Calculated properties

Crystal & Symmetry & Case & Functional & Remark & Result \\
\hline
orthorhombic SnSe & Pnma & 2D form, 2 layers & rev-vdW-DF2 & - & avg. NN distance r$_{NN}$ 2.746 Å; thickness between the outermost atoms 8.742 Å; mean spacing of neighbouring layers 5.817 Å \\
AuPd & R$\bar{3}$m & - & LDA & doubtful & mean density of states in a window of roughly ±0.4 eV centred on E$_F$ 0.641 states/eV per atom \\
(10$\bar{1}$0)-oriented BiMn surface & P6$_3$/mmc & 11.2 Å film & PBE & - & avg. NN distance r$_{NN}$ 2.816 Å; geometric slab thickness excluding atomic radii 9.917 Å; smallest interatomic separation 2.754 Å \\
AuInSn & Amm2 & - & MACE-MPA-0 (machine-learned potential) & - & atomic volume 26 Å³/atom \\
In$_3$P$_2$As & I$\bar{4}$m2 & neutral indium vacancy (next to 4 P), 30-atom cell, from the pure elements & SevenNet-l3i5+D3(BJ) (machine-learned potential) & - & formation energy 2.9 eV \\
HgSe & - & (110) film, about 9 Å thick, with Te for the outermost Se & PBEsol & - & ionization potential (IP) 4.8 eV \\
ordered In$_{0.5}$Ga$_{0.5}$S & R3m & 2D form, 2 layers & r²SCAN+D3(BJ) & doubtful & ionization potential (IP) 5.9 eV \\
Al$_4$CuRu & P4/mmm & copper-site platinum, 25% Pt & PBE & - & unit-cell parameter a 4.311 Å; c-axis lattice parameter 5.486 Å; average distance from the dopant site to its 10 nearest neighbors 2.629 Å; relative change in mean atomic volume 0.924 % \\